compound & symmetry & functional & result \\
\hline
monoclinic ordered Ge0.375Sn0.625 & Cm & GGA-PBEsol & average distance from Sn to its 4 nearest neighbors 2.735 angstrom \\
monoclinic ordered Ge1.5Sn1.5N4 & Pm & GGA-PBEsol & average distance from Sn to its 4 nearest neighbors 2.022 angstrom \\
monoclinic ordered Sn0.5Si0.5O2 & P21 & GGA-PBEsol & average distance from Sn to its 4 nearest neighbors 2.008 angstrom \\
monoclinic Ge2 O6 Sn1 & C2 & GGA-PBE & average distance from Sn to its 4 nearest neighbors 1.967 angstrom; average distance from Ge to its 4 nearest neighbors 1.772 angstrom \\